Computed values

Cd-substituted ZnO in the layered hexagonal phase, kept flat, with Cd at 8.33% cation-site occupancy, Zn<sub>44</sub>Cd<sub>4</sub>O<sub>48</sub> SQS supercell, one configuration, coherent with wurtzite (0001) at +1% biaxial strain by HSE06 on r²SCAN+rVV10 geometries (remark: not checked against measurements) -> highest occupied level with respect to that of the wurtzite film, using the anions for alignment 0.16 eV, conduction band minimum relative to that of the wurtzite film, aligned at the anions 0.41 eV
AlN in the flat-layer P6_3/mmc-type hexagonal structure (planarity imposed), with Zn on 16.7% and Ti on 16.7% of cation sites, Al<sub>32</sub>Zn<sub>8</sub>Ti<sub>8</sub>N<sub>48</sub> SQS supercell, one configuration, coherent with wurtzite (0001) at +2% biaxial strain by HSE06 on r²SCAN+rVV10 geometries (remark: not checked against measurements) -> highest occupied level with respect to that of the wurtzite film, using the anions for alignment 0.83 eV, conduction band minimum relative to that of the wurtzite film, aligned at the anions -0.42 eV
AlN in the flat-layer P6_3/mmc-type hexagonal structure (planarity imposed), with Zn on 8.33% and Hf on 8.33% of cation sites, Al<sub>40</sub>Zn<sub>4</sub>Hf<sub>4</sub>N<sub>48</sub> SQS supercell, one configuration, coherent with wurtzite (0001) at +2% biaxial strain by HSE06 on r²SCAN+rVV10 geometries (remark: not checked against measurements) -> highest occupied level with respect to that of the wurtzite film, using the anions for alignment 0.75 eV, conduction band minimum relative to that of the wurtzite film, aligned at the anions 0.39 eV
layered hexagonal (held flat) AlN with Ca on 16.7% of the cation sites and Si on 16.7% of the cation sites, clamped to the wurtzite phase's (0001) plane at +2% biaxial strain, one quasi-random Al32Ca8Si8N48 cell by HSE06 on r²SCAN+rVV10 geometries (remark: not checked against measurements) -> highest occupied level with respect to that of the wurtzite film, using the anions for alignment 0.37 eV, conduction band minimum relative to that of the wurtzite film, aligned at the anions 0.52 eV